- FeSbO4 (I41md): PBEsol (remark: doubtful: the gap is so narrow that the bands may be crossed or inverted) calculated smallest direct gap 0.377 eV
- IrFeBi2O8 (Cmmm): HSE06 net moment 0.45 μB/atom
- TmInTe₂ (R-3m, No. 166): MACE-MPA-0 (machine-learned potential) lowest optical phonon at the zone centre (negative if imaginary) 41.44 cm⁻¹
- CaRu2S5O (Cm), +1% uniaxial strain along [100]: CHGNet 0.3.0 (machine-learned potential) energy relative to the unstrained cell 0.328 meV/atom, uniaxial stress, positive in tension 0.569 GPa
- FePt₂Mn (Pmmm, No. 47): PBEsol (remark: not the ground state) net moment 1.75 μB/atom
- Fe5PtPdNi (Amm2), +0.5% biaxial strain in the (001) plane: PBEsol net moment 1.83 μB/atom
- AgAu₇CuSn₂ (Cm, No. 8): r2SCAN lattice constant a 14.63 Å, lattice constant b 4.380 Å, lattice constant c 6.434 Å, density 14.40 g/cm³, mean distance to the nearest neighbour 2.734 Å, β of the conventional cell 90.64 °
- CoNiSi₄ (Pmmn, No. 59): WC volume 12.8 Å³/atom